r²SCAN run on NaCa2EuF8 [I4/mmm] finished: Bader partial charge averaged over Na sites = 0.91 e, Bader partial charge averaged over Ca sites = 1.70 e, Bader partial charge averaged over Eu sites = 2.30 e, Bader partial charge averaged over F sites = -0.83 e
r²SCAN run on MnNi4Ga [C2/m] finished: Bader partial charge averaged over Mn sites = 0.64 e, Bader partial charge averaged over Ni sites = -0.24 e, Bader partial charge averaged over Ga sites = 0.30 e
r²SCAN run on Rh2WO6 [P42/mnm] finished: Bader partial charge averaged over Rh sites = 1.51 e, Bader partial charge averaged over W sites = 3.09 e, Bader partial charge averaged over O sites = -1.02 e
r²SCAN run on Cu3Au8Al2 [C2/m] finished: Bader partial charge averaged over Cu sites = 0.19 e, Bader partial charge averaged over Au sites = -0.57 e, Bader partial charge averaged over Al sites = 2.01 e
r2SCAN+rVV10 run on C18H16ClNO [P21] finished: Bader partial charge averaged over C sites = 0.04 e, Bader partial charge averaged over H sites = 0.06 e, Bader partial charge averaged over O sites = -0.74 e, Bader partial charge averaged over N sites = -0.57 e, Bader partial charge averaged over Cl sites = -0.26 e
r²SCAN run on La3(BO3)S3 [P-1] finished: Bader partial charge averaged over La sites = 2.05 e, Bader partial charge averaged over B sites = 2.40 e, Bader partial charge averaged over O sites = -1.55 e, Bader partial charge averaged over S sites = -1.29 e
r²SCAN run on Pt6Zn5Ga [Immm] finished: Bader partial charge averaged over Pt sites = -0.70 e, Bader partial charge averaged over Zn sites = 0.67 e, Bader partial charge averaged over Ga sites = 0.88 e
r²SCAN run on CaYAgAu [F-43m] finished: Bader partial charge averaged over Ca sites = 1.35 e, Bader partial charge averaged over Y sites = 1.66 e, Bader partial charge averaged over Ag sites = -1.22 e, Bader partial charge averaged over Au sites = -1.79 e
r²SCAN run on VPt4Zn3 [P4/mmm] finished: Bader partial charge averaged over V sites = 1.23 e, Bader partial charge averaged over Pt sites = -0.79 e, Bader partial charge averaged over Zn sites = 0.64 e
r²SCAN run on La3Rh3Ga2 [Cmcm] finished: Bader partial charge averaged over La sites = 1.29 e, Bader partial charge averaged over Rh sites = -1.31 e, Bader partial charge averaged over Ga sites = 0.02 e
r²SCAN run on FeCu3 [R-3m] finished: Bader partial charge averaged over Fe sites = 0.17 e, Bader partial charge averaged over Cu sites = -0.06 e
r2SCAN+rVV10 run on Rb2TcBr5Cl [I4mm] finished: Bader partial charge averaged over Rb sites = 0.87 e, Bader partial charge averaged over Tc sites = 1.48 e, Bader partial charge averaged over Br sites = -0.52 e, Bader partial charge averaged over Cl sites = -0.59 e
r2SCAN+U run on PbVF5 [I4/m] finished: Bader partial charge averaged over Pb sites = 1.67 e, Bader partial charge averaged over V sites = 2.12 e, Bader partial charge averaged over F sites = -0.76 e
r²SCAN run on NaCdVO4 [Cmcm] finished: Bader partial charge averaged over Na sites = 0.89 e, Bader partial charge averaged over Cd sites = 1.33 e, Bader partial charge averaged over V sites = 2.24 e, Bader partial charge averaged over O sites = -1.11 e
r²SCAN run on NdGeSi [Imma] finished: Bader partial charge averaged over Nd sites = 1.48 e, Bader partial charge averaged over Ge sites = -0.77 e, Bader partial charge averaged over Si sites = -0.71 e
r²SCAN run on Ti12In3Bi [Pmmm] finished: Bader partial charge averaged over Ti sites = 0.56 e, Bader partial charge averaged over In sites = -1.68 e, Bader partial charge averaged over Bi sites = -1.66 e
r2SCAN+U run on Y2Cr2O7 [C2/m] finished: Bader partial charge averaged over Y sites = 2.28 e, Bader partial charge averaged over Cr sites = 2.05 e, Bader partial charge averaged over O sites = -1.24 e
r2SCAN+rVV10 run on Rb2PdBi2 [Cmcm] finished: Bader partial charge averaged over Rb sites = 0.73 e, Bader partial charge averaged over Pd sites = -0.52 e, Bader partial charge averaged over Bi sites = -0.47 e
r2SCAN+rVV10 run on C7H10S2 [Fdd2] finished: Bader partial charge averaged over C sites = -0.06 e, Bader partial charge averaged over H sites = 0.05 e, Bader partial charge averaged over S sites = -0.06 e
r2SCAN+U run on Li5Ni3Sn2O10 [P-1] finished: Bader partial charge averaged over Li sites = 0.90 e, Bader partial charge averaged over Ni sites = 1.33 e, Bader partial charge averaged over Sn sites = 2.50 e, Bader partial charge averaged over O sites = -1.35 e
r2SCAN+rVV10 run on K2PdBr2Cl4 [I4/mmm] finished: Bader partial charge averaged over K sites = 0.88 e, Bader partial charge averaged over Pd sites = 0.92 e, Bader partial charge averaged over Br sites = -0.37 e, Bader partial charge averaged over Cl sites = -0.48 e
r2SCAN+U run on Li2VWO6 [P1] finished: Bader partial charge averaged over Li sites = 0.91 e, Bader partial charge averaged over V sites = 2.23 e, Bader partial charge averaged over W sites = 3.18 e, Bader partial charge averaged over O sites = -1.20 e
r²SCAN run on Rh2PtSn2 [Cmc21] finished: Bader partial charge averaged over Rh sites = -0.47 e, Bader partial charge averaged over Pt sites = -0.78 e, Bader partial charge averaged over Sn sites = 0.86 e
r²SCAN run on Sm3Rh [Pnma] finished: Bader partial charge averaged over Sm sites = 0.75 e, Bader partial charge averaged over Rh sites = -2.25 e
r2SCAN+rVV10 run on Ga2Te3 [C2/m] finished: Bader partial charge averaged over Ga sites = 0.70 e, Bader partial charge averaged over Te sites = -0.47 e
r²SCAN run on Nb14WMn [P4/mmm] finished: Bader partial charge averaged over Nb sites = 0.10 e, Bader partial charge averaged over W sites = -0.98 e, Bader partial charge averaged over Mn sites = -0.39 e
r²SCAN run on alpha-AgSO4 [C2/c] finished: Bader partial charge averaged over Ag sites = 1.15 e, Bader partial charge averaged over S sites = 4.05 e, Bader partial charge averaged over O sites = -1.30 e
r²SCAN run on Li4BaN2 [I41/amd] finished: Bader partial charge averaged over Li sites = 0.85 e, Bader partial charge averaged over Ba sites = 1.22 e, Bader partial charge averaged over N sites = -2.30 e
r2SCAN+rVV10 run on Cs(NH3)2Te [C2/c] finished: Bader partial charge averaged over Cs sites = 0.85 e, Bader partial charge averaged over N sites = -1.21 e, Bader partial charge averaged over H sites = 0.38 e, Bader partial charge averaged over Te sites = -0.68 e
r²SCAN run on EuNiAl9 [P63/mmc] finished: Bader partial charge averaged over Eu sites = 1.23 e, Bader partial charge averaged over Ni sites = -4.29 e, Bader partial charge averaged over Al sites = 0.34 e
r²SCAN run on CrCo2Ir [Cmcm] finished: Bader partial charge averaged over Cr sites = 0.90 e, Bader partial charge averaged over Co sites = 0.06 e, Bader partial charge averaged over Ir sites = -1.03 e
r2SCAN+U+rVV10 run on RbSr3Cu4Cl12 [R32] finished: Bader partial charge averaged over Rb sites = 0.89 e, Bader partial charge averaged over Sr sites = 1.63 e, Bader partial charge averaged over Cu sites = 0.72 e, Bader partial charge averaged over Cl sites = -0.72 e